cubic Ru (elemental ruthenium) [Fm3̄m, cubic] was studied in MS2, where its calculated bandgap equals 0.00 eV. When Ru (phase not stated) is measured, the band gap is 0 eV (a metal, no gap).